DFT results

Crystal & Space group & System & Functional & Remark & Formation energy [eV per atom] & lab value \\
\hline
SnGe3S6Se2 & #166 & - & PBE & - & -0.30 & - \\
Nb5Hf3C5N3 & #38 & - & SCAN & doubtful: it includes the strain energy of another functional's geometry & -1.09 & - \\
lutetium nickel borocarbide (LuNi2B2C) & #139 & - & PW91 & doubtful: it includes the strain energy of another functional's geometry & -0.52 & - \\
Ga4Mo3Ti3 & #38 & - & LAK & doubtful: it includes the strain energy of another functional's geometry & -0.31 & - \\
WCuSrBaO6 & #82 & - & TPSS & doubtful: it includes the strain energy of another functional's geometry & -2.26 & - \\
HfZrSiGeO8 & I-4 & - & r2SCAN+rVV10 & doubtful: it includes the strain energy of another functional's geometry & -3.16 & - \\
NiCoSi2 & #26 & - & PBE & - & -0.53 & - \\
TiMg2SiO6 & #8 & - & rSCAN & doubtful: it includes the strain energy of another functional's geometry & -3.02 & - \\
IrCS4 & #14 & - & PBEsol & - & 0.05 & - \\
SnGeSi4 & Imm2 & - & PET-OMAD-S (machine-learned potential) & - & 0.08 & - \\
TiHfGe2Si2 & #22 & - & r2SCAN+SOC & doubtful: it includes the strain energy of another functional's geometry & -0.41 & - \\
AlLu3O6 & #148 & - & PBEsol & - & -3.47 & - \\
Nb2Se3SBr4 & #8 & - & SCAN & doubtful: it includes the strain energy of another functional's geometry & -0.95 & - \\
alpha-cristobalite SiO2 & P41212 & - & PBE & doubtful: it includes the strain energy of another functional's geometry & -2.60 & formation enthalpy = -909 kJ/mol (α-cristobalite, 298 K) \\
pyrite-type OsS2 & Pa-3 & - & PET-OMat-S (machine-learned potential) & - & -0.37 & formation enthalpy = -146.02 kJ/mol (298 K) \\
SnTa6Sb & #200 & - & PBE & - & -0.06 & - \\
BiSbAs2SeTe5 & Cm & - & PET-MAD-S 1.6+D3(BJ) (machine-learned potential) & - & -0.09 & - \\
SnCs4GeI11Cl & #8 & - & PET-OMAD-S (machine-learned potential) & - & -1.06 & - \\
B27 titanium monosilicide & - & - & r²SCAN & - & -0.80 & formation enthalpy = -39.2 kcal/mol (orthorhombic) \\
TiZrSe4 & - & 2D sheet & LDA & doubtful: it includes the strain energy of another functional's geometry & -1.15 & - \\
Cd4S3Te & #38 & - & PET-OMat-S (machine-learned potential) & - & -0.57 & - \\
CoNi2Si4Ge2 & Imm2 & - & MACE-MPA-0 (machine-learned potential) & - & -0.31 & - \\
Cd6Mg2Se4Te3S & #8 & - & MACE-MPA-0+D3(BJ) (machine-learned potential) & - & -0.63 & - \\
Na3KTe2O6 & #147 & - & MS2 & doubtful: it includes the strain energy of another functional's geometry & -1.57 & - \\